DFT results

elementary step cyclo[CCCH2CH2CCH(O)CH2CH2]* + O* -> cyclo[CCCH2CH2CH(O)CCH2CH]* + OH* on the Ir(100) surface
functional: RPBE//rev-vdW-DF2
E_act vs. separately adsorbed reactants: 1.78 eV